Computed values

At the DFT-LDA level, Na2H4InO4I in P4/nmm shows a computed E_g^dir of 2.946 eV.
At the GGA-PBEsol level, Fe4SnTi3 in P4/mmm (remark: doubtful: two programs disagree under PBEsol) shows a refractive index at a wavelength of 589 nm of 4.612, an extinction coefficient k at 589 nm of 3.594 and an extinction coefficient k at 193 nm of 2.412.
At the EAM (force field) level, Ni2Pd in P2/m shows an average volume per atom of 12.4 Å^3/atom.
At the PET-OMAD-S (machine-learned potential) level, ZnS in P3m1 (-0.8% biaxial strain in the (11-20) plane) shows an elastic strain energy of 1.048 meV/atom and a mean in-plane stress σ_∥ (positive = tensile) of -1.097 GPa.
At the PET-OMat-S (machine-learned potential) level, As2PdSc in P4/nmm shows a modulus of rigidity (Hill average) of 33.53 GPa, a VRH-averaged elastic modulus E of 89.84 GPa, a C11 of 131.2 GPa, a C12 of 80.44 GPa, a C13 of 74.26 GPa and a C33 of 121.8 GPa.
At the DFT-LDA level, Ca2ZnO3 in Immm shows a computed electronic band gap of 2.97 eV.
According to r²SCAN, Au3NbS3Se in R3m (fixed Ag3NbS3Se cell) has a bulk modulus of 27 GPa.
At the DFT-LDA level, S7Ta2TeW2 in P3m1 (remark: doubtful: it includes the strain energy of another functional's geometry) shows a formation energy of -0.99 eV per atom.
At the PET-OMat-S (machine-learned potential) level, FeLu3MnO14Sb3 in R-3m (remark: not the ground state) shows an average volume per atom of 12.3 Å^3/atom.
According to HSE, Ca3HfMn2O9 in P-3m1 has an average volume per atom of 11.3 Å^3/atom.
According to r²SCAN, KO3Ru in P21/c (+1% (001) biaxial strain) (remark: doubtful: two programs disagree under PBEsol) has a net magnetization of 0.20 μ_B/atom.
At the PBEsol+DMFT level, Cr5Te6Se2 in C2/m shows a largest persistent d-electron local moment in the paramagnet of 3.182 μB and a largest instantaneous d-shell moment m_inst of 3.430 μB.